First-principles data

At the GGA-PBEsol level, Sr₂ZrTiO₆ in Pmm2, #25 (remark: doubtful) shows a CBM effective mass of 0.96 m0. At the r2SCAN+rVV10 level, W₂Mo₂SSe₇ in Pm, #6 (+4.5% biaxial strain in the (001) plane, other dimensions held) shows a CBM effective mass of 0.52 m0. According to LDA, Al₄TeSe₂S in P3m1, #156 has a CBM effective mass of 0.65 m0. At the GGA-PBEsol level, Ba₂LaNbO₆ in C2/m, #12 (+2% biaxial strain in the (001) plane, other dimensions held) shows a CBM effective mass of 0.80 m0. According to GFN1-xTB (tight binding), GeSi5N8 in I-4 has a CBM effective mass of 0.93 m0. At the AM05 level, layered LiCoO2 in R-3m shows a CBM effective mass of 1.53 m0. According to LDA, MgCu2SiSe4 in Pmn21 has a CBM effective mass of 0.11 m0. According to GGA-PBEsol, MgZn4Se5 in R3m (on the lattice of CdZn4Se5) has a CBM effective mass of 0.10 m0. At the GGA-PBE level, Li₂PdP₂O₇ in Imma, #74 (+1.5% uniaxial strain along [100]) shows a CBM effective mass of 3.49 m0. At the GFN1-xTB (tight binding) level, Mo₃WSe₈ in Pmm2, #25 (+0.75% biaxial strain in the (010) plane) shows a CBM effective mass of 1.05 m0. According to GGA-PBE, Mg₂SnGeO₆ in R3, #146 has a CBM effective mass of 0.32 m0. At the r²SCAN level, double perovskite LiSr2ReO6 in Fm-3m (+2% uniaxial strain along [111]) shows a CBM effective mass of 0.98 m0. At the GGA-PBE level, α-NaVO₃ (+2% biaxial strain in the (001) plane, other dimensions held) (remark: doubtful) shows a CBM effective mass of 9.03 m0. According to r²SCAN, Pb₂ZrSnO₆ in P4mm, #99 has a CBM effective mass of 0.38 m0. According to GGA-PBE, AgAsS₂ in R3̄m, #166 (remark: doubtful: the gap is so narrow that the bands may be inverted) has a CBM effective mass of 0.23 m0. According to PBE+D3, cubic diamond (C) (-2% biaxial strain in the (001) plane) has a CBM effective mass of 0.40 m0. Experiment gives unstrained C (diamond, Fd-3m) an electron mass of 0.386 m_e (single crystal, conductivity, time-resolved cyclotron resonance). According to revTPSS, Ga₂Al₂B₃As₇ in I4̄m2, #119 (+2.4% uniaxial strain along [100]) has a CBM effective mass of 0.31 m0. According to PBE+D3(BJ), NaAgGeS₃ in P2₁, #4 has a CBM effective mass of 0.29 m0. According to GGA-PBEsol, Y6ScGaN8 in C2/m (remark: doubtful: the gap is so narrow that the bands may be inverted) has a CBM effective mass of 0.19 m0. According to GGA-PBE, Pb₂HfTiO₆ in R3m, #160 has a CBM effective mass of 1.34 m0. According to r²SCAN, beta-K₂CO₃ in C2/c, #15 (+1% uniaxial strain along [010]) has a CBM effective mass of 0.59 m0. According to LDA, WMoTe₄ in P6̄m2, #187 has a CBM effective mass of 0.41 m0. At the GGA-PBEsol level, MgZn₃O₄ in Amm2, #38 (-2% uniaxial strain along [100]) shows a CBM effective mass of 0.22 m0. According to GGA-PBEsol, SiO₂ in C2, #5 (+1.5% biaxial strain in the (001) plane) has a CBM effective mass of 0.58 m0. Experimentally, SiO2 (amorphous) has an electron mass of 0.5 m_e (film, tunnelling effective mass, thermally grown thin oxide, Fowler-Nordheim tunnelling).